According to r2SCAN ΔSCF on r2SCAN+rVV10 geometries, a surface Zn atom (bonded to 3 O, and to Cl of the adsorbate; 0.1 Å above the adsorbate-free surface's top heavy atom) beside reacted SiMe3Cl (split into C3H9Si (on O) and Cl (on Zn)) on ZnO(10-10) (wurtzite, clean surface) (adsorbed at a surface density of 0.75 × 10¹⁴ per cm²) (remark: its lab check passed, but had no case like this; other products may be lower) has a zinc 2p3/2 core-electron binding energy shift (ΔCEBE) from the same level in the substrate of 1.03 eV, an initial-state Zn 2p3/2 chemical shift referenced to the substrate signal of 0.88 eV and a final-state contribution to the Zn 2p3/2 core-level shift relative to the substrate peak of 0.15 eV.